V6MnRu (space group Amm2); r2SCAN; unit cell dimension a 4.168 Å; cell length b 5.917 Å; lattice constant c 8.279 Å
Au1 Ni4 Ti1 (space group F-43m); r2SCAN; unit cell dimension a 6.644 Å
In1 N6 Sc2 Y3 (space group Cm), lanthanum atom occupying an yttrium lattice site (site 2 of 3), sublattice concentration 1/6; r2SCAN; unit cell dimension a 17.37 Å; cell length b 3.374 Å; lattice constant c 5.889 Å; average nearest-neighbor distance at the 6-coordinate dopant site 2.475 Å; relative variation of the volume per atom 2.594 %
Al6 Co1 La1 (space group P4/mmm), zinc atom occupying an aluminum lattice site (5-fold site), sublattice concentration 1/24; r2SCAN; unit cell dimension a 4.203 Å; lattice constant c 8.333 Å; average nearest-neighbor distance at the 5-coordinate dopant site 2.569 Å; relative variation of the volume per atom -0.577 %